Calculated properties

spinel Al2MgSe4 | SevenNet-l3i5 (machine-learned potential) | K_0 65 GPa
Ni2Ge (P63/mmc), (10-10) surface, 13.8 Å film | DFT-PBEsol | surface formation energy 1.88 J/m²
α-MoSi2, (110) facet, 6.8 Å film | DFT-PBE | N(E_F) 0.543 states/eV per atom
cubic diamond (C), (111) facet, 10.3 Å film, hydrogen-capped | DFT (r2SCAN) | EA 0.45 eV
Bi3SbTe6 (Cm, No. 8), sheet, 2 layers | PET-OMat-S+D3(BJ) (machine-learned potential) | cleaving energy 0.41 J/m²
ordered Mg0.5Zn0.5O (P3m1, No. 156), (11-20) facet, 9.8 Å film | DFT-PBEsol | surface formation energy 1.25 J/m²
Ti4CN3 (P4/mmm, No. 123), (110) facet, 10.6 Å film | WC | WF 3.11 eV
Ca2SrF6 (P-3m1, No. 164), (10-10) facet, 6.8 Å film | PET-MAD-S 1.6 (machine-learned potential) | surface formation energy 0.81 J/m²